First-principles data

[r2SCAN] CSi5 (space group C222, No. 21): calculated band gap = 0.00 eV